Computed values

HSE06 predicts that Br3Rb (P-1) has a computed direct gap Eg,dir of 2.728 eV.

PBEsol gives Cl5F3Pd2 (Cm) a wavenumber of the lowest-lying optical phonon at the Brillouin zone centre (negative if imaginary) of 58.82 cm-1.

r2SCAN+SOC gives GaNSr2Ti (P4/mmm) a near-Fermi-level density of states (DOS, window half-width ≈ 0.2 eV) of 0.317 states/eV per atom, a largest on-site spin moment of 0.943 μB and a largest magnitude of the atomic orbital moment μL of 0.025 μB.

HSE06 gives Si2Ta3Ti (Fmm2) (+1.5% biaxial strain in the (001) plane) a wavenumber of the lowest-lying optical phonon at the Brillouin zone centre (negative if imaginary) of 108.7 cm-1.

HSE06 predicts that Cs2I5STa (I4mm) has a lattice constant a of 8.177 Å, a cell length c of 11.93 Å, a density of 4.636 g cm⁻³, an average nearest-neighbour interatomic distance of 2.973 Å and an average distance between Cs and its 12 nearest neighbours of 4.139 Å.

PBEsol gives ordered HgS0.5Se0.25Te0.25 (I-42m) a c44 of 17.46 GPa, a polycrystalline Poisson's ratio ν (Hill average) of 0.382, a polycrystalline longitudinal sound velocity of 2.992 km s⁻¹, a polycrystalline shear wave velocity of 1.310 km s⁻¹ and an elastic-constant Debye temperature TD of 144.4 K.

r2SCAN gives NbRh5 (Cmmm) (-1.2% biaxial strain in the (001) plane) a V/N of 14.1 A^3/atom.

HSE06 gives AgCaMgSi2 (I-4m2) (remark: without LO-TO splitting) an ω_max(Γ) of 466 cm-1.

PET-OMAD-S (machine-learned potential) predicts that Rb2NaP (P63/mmc) has a wavenumber of the lowest-lying optical phonon at the Brillouin zone centre (negative if imaginary) of 53.01 cm-1.

HSE06 predicts that LiNa2S4Ta (P-42m) has a V/N of 36.4 A^3/atom.

LDA (VWN) gives Ge2Nb2TiY (P4mm) a near-Fermi-level density of states (DOS, window half-width ≈ 0.2 eV) of 0.861 states/eV per atom.

MACE-MPA-0 (machine-learned potential) gives CdCuZr (P-6m2) a V/N of 18.4 A^3/atom.